Calculated properties

Crystal & Theory & Remark & Result \\
\hline
amorphous Hf55Nb25Mg12Al8 oxide & r2SCAN with HSE06's shift & a learned potential made the glass & theoretical Eg (Tauc) 4.427 eV; real part of the refractive index at 633 nm 2.086 \\
a-C43Si31H26 (1.889 g/cc) & r2SCAN+rVV10 & a learned potential made the glass & P -3.9 GPa \\